compound & symmetry & method & result \\
\hline
CdNiC$_2$O$_6$ & R-3 & PBEsol & shear modulus (Hill average) 50.01 GPa; Young's modulus (Hill average) 132.0 GPa; elastic constant C11 241.7 GPa; elastic constant C12 104.0 GPa; elastic constant C13 85.19 GPa; elastic constant C33 130.6 GPa \\
Be$_2$MgCdSe$_4$ & I-4 & PBEsol & shear modulus (Hill average) 28.07 GPa; Young's modulus (Hill average) 73.26 GPa; elastic constant C11 94.41 GPa; elastic constant C12 50.78 GPa; elastic constant C13 50.45 GPa \\
CdCuSb$_2$ & Amm2 & PET-OMat-S (machine-learned potential) & shear modulus (Hill average) 13.20 GPa; Young's modulus (Hill average) 35.75 GPa; Poisson's ratio (Hill average) 0.354; longitudinal speed of sound in a polycrystal 2.958 km/s; transverse speed of sound in a polycrystal 1.405 km/s; elastic Debye temperature 158.8 K \\
Cd$_3$Hg$_2$SSe$_4$ & R3m & Stillinger-Weber (force field) & shear modulus (Hill average) 26.97 GPa; Young's modulus (Hill average) 69.42 GPa; elastic constant C11 93.44 GPa; elastic constant C12 35.87 GPa; elastic constant C13 33.25 GPa; elastic constant C33 96.72 GPa \\